Simulation summary

| compound | symmetry | case | method | remark | computed band gap [eV] | expt. |
|---|---|---|---|---|---|---|
| Zr6MoRh | I4/mmm | - | WC | - | 0.00 | - |
| LiO<sub>2</sub>Cl | #138 | sheet, thickness of 3 layers | HSE12s | - | 4.85 | - |
| HfTa<sub>4</sub>Sb<sub>4</sub> | #87 | - | MS1 | - | 0.00 | - |
| In<sub>2</sub>AlSb<sub>3</sub> | #8 | - | hybrid DFT (HSE06) | - | 0.00 | - |
| (100)-oriented La<sub>4</sub>Sn<sub>2</sub>O surface | #139 | slab thickness = 9.6 Å | HSE12s | - | 0.00 | - |
| L10 VPt | - | - | hybrid DFT (HSE06) | - | 0.00 | - |
| Ag<sub>4</sub>ZnCdGe<sub>2</sub>Se<sub>6</sub>Te<sub>2</sub> | #6 | - | SCAN+rVV10 | - | 0.00 | - |
| (100)-oriented LaIr<sub>2</sub>Ga<sub>2</sub> surface | #129 | slab thickness = 6.4 Å | BLYP | - | 0.00 | - |
| VRh8 | I4/mmm | - | hybrid DFT (HSE06) | - | 0.00 | - |
| Y<sub>2</sub>PtGa<sub>2</sub> | #12 | - | vdW-DF3-opt2 | - | 0.00 | - |
| (001)-oriented Au<sub>3</sub>CuIn surface | #14 | slab thickness = 8.3 Å | DFT (PBEsol) | - | 0.00 | - |
| Mg<sub>2</sub>HfZn<sub>3</sub> | #123 | - | hybrid DFT (HSE06) | - | 0.00 | - |
| InGaO3 | P61 | - | HSEsol | - | 3.50 | InGaO3 (β-Ga2O3 type, C2/m): band gap = 3.3 eV (approximate) |
| Nb2TaMo5W | Cm | - | DFT (r2SCAN) | - | 0.00 | - |
| TlFeSe<sub>2</sub> | #12 | - | OFR2 | not the ground state; doubtful | 0.00 | band gap = 0.68 eV (electrical conductivity vs temperature) |
| (010)-oriented Pt<sub>5</sub>AgZn<sub>6</sub> surface | #65 | slab thickness = 12.0 Å | hybrid DFT (HSE06) | - | 0.00 | - |